Q: What does rVV10 give for orthorhombic BSeF in Amm2 (remark: without LO-TO splitting)?
A: The ω_max(Γ) is 1267 cm⁻¹.

Task: estimate the PBEsol result for trigonal TlZnRhI6 in P312 (cell parameters taken from TlCdRhI6) (remark: without LO-TO splitting).
Answer: ω_max(Γ) 202 cm⁻¹

Task: estimate the r2SCAN result for tetragonal AgCu2SbTe4 in I-42m (remark: without LO-TO splitting).
Answer: ω_max(Γ) 172 cm⁻¹

Task: estimate the r2SCAN result for monoclinic SrLi2GeS2Se2 in C2 (remark: without LO-TO splitting).
Answer: ω_max(Γ) 389 cm⁻¹

Task: estimate the r2SCAN result for orthorhombic CdPb3S2Se2 in Pmm2 (cell parameters taken from MgPb3S2Se2) (remark: without LO-TO splitting).
Answer: ω_max(Γ) 203 cm⁻¹

Task: estimate the HSE06 result for CsKAuAs in Ama2 (on the lattice of RbKAuAs) (remark: without LO-TO splitting).
Answer: ω_max(Γ) 215 cm⁻¹

In experiments on unstrained MoO3 (α, orthorhombic, Pnma), the highest zone-centre phonon is 995 cm⁻¹ (powder, Raman-active modes only, Raman scattering).
Q: What does PBEsol give for beta′-MoO3 in P21/c (under +2.25% shear between [010] and [001]) (remark: without LO-TO splitting)?
A: The ω_max(Γ) is 1018 cm⁻¹.

Task: estimate the PET-OMat-S (machine-learned potential) result for monoclinic Zr5Mo in C2/m (remark: without LO-TO splitting).
Answer: ω_max(Γ) 181 cm⁻¹

Task: estimate the r2SCAN result for CaScAu2Ga2 in P-3m1 (remark: without LO-TO splitting).
Answer: ω_max(Γ) 222 cm⁻¹

Task: estimate the r2SCAN result for monoclinic ordered In0.75Ga0.25As0.75Sb0.25 in Pm (remark: without LO-TO splitting).
Answer: ω_max(Γ) 223 cm⁻¹

Task: estimate the r2SCAN result for rhombohedral MgBiO3 in R-3 (under biaxial strain of -2% in the (10-10) plane) (remark: without LO-TO splitting).
Answer: ω_max(Γ) 617 cm⁻¹

Task: estimate the PBEsol result for tetragonal V2Pd3 in I4/mmm (remark: without LO-TO splitting).
Answer: ω_max(Γ) 284 cm⁻¹

Q: What does PBEsol give for tetragonal CuAlSnTe4 in I-4 (remark: without LO-TO splitting)?
A: The ω_max(Γ) is 301 cm⁻¹.

Task: estimate the r²SCAN+D3(BJ) result for monoclinic SnCl4 in C2/c (P = 3 GPa) (remark: without LO-TO splitting).
Answer: ω_max(Γ) 410 cm⁻¹

Q: What does r2SCAN give for MgZn4S5 in R3m (remark: without LO-TO splitting)?
A: The ω_max(Γ) is 402 cm⁻¹.

Q: What does LDA give for Cu2HgSiS4 in I-42m (remark: without LO-TO splitting)?
A: The ω_max(Γ) is 511 cm⁻¹.